First-principles data

potassium gold sulfide KAu₃S₂ in P-3m1
functional: HSE06
calculated minimum direct energy gap: 3.08 eV
D_calc: 6.50 g/cm³
energy relative to the most stable decomposition products: -6 meV atom⁻¹

magnesium iron oxide MgFeO₂ in I4₁/amd
functional: PBE+U
atomic volume: 10 Å^3/atom

PH₃F₂ in P6₃/mmc
functional: r2SCAN+D4
formation enthalpy: -1.1 eV/atom

cubic antiperovskite Mg₃SbN
functional: diffusion Monte Carlo on cohesion (with LDA's fixed nodes, against r2SCAN)
cohesive energy correction ΔE_coh from diffusion quantum Monte Carlo: -0.11 eV/atom

DyBi₂O₄Br in P4/mmm
functional: PBE
formation enthalpy: -2.0 eV/atom

Ba₂PdSi₂O₇ in P-42₁m
functional: r2SCAN
net magnetization: 0.2 Bohr magnetons per atom

potassium copper manganese fluoride K₂CuMnF₆ in Cmc2₁, element: Cu
functional: r2SCAN+U+V
average linear-response Hubbard U (r2SCAN): 6.69 eV
mean extended Hubbard parameter V for metal–ligand pairs (r2SCAN, linear response): 1.17 eV

magnesium vanadium hydride MgVH₄ in R-3m
functional: PBE
net magnetization: 0.2 Bohr magnetons per atom